Calculated properties

- Ba4Ir2O9 (P-3m1): hybrid DFT (HSE06) magnetic moment 0.27 μB per atom
- AgBr2ClCs (I4/mmm, #139), neutral Br on the Ag site (BrAg) (4-fold site), 30-atom cell: DFT (LDA) (remark: doubtful) net spin magnetic moment per cell 0.018 Bohr magnetons